{"compound": "aluminum atom replacing ruthenium at the Σ3 [1-10](111) symmetric tilt grain boundary in RuAl of CsCl type", "system": "a single antisite in a boundary cell of area 0.62 nm²", "method": "GGA-PBEsol", "remark": "not checked against measurements", "impurity segregation energy at the most favourable site with respect to a substitutional lattice site in bulk RuAl (negative = exothermic) [eV]": -0.51}